Computed values

When rhombohedral ordered Al<sub>0.5</sub>In<sub>0.5</sub>ScO<sub>3</sub> (R3) is calculated with DFT-PBEsol, the InScO<sub>3</sub>–AlScO<sub>3</sub> mixing energy (R32 endmembers as reference) is -8.138 meV atom⁻¹.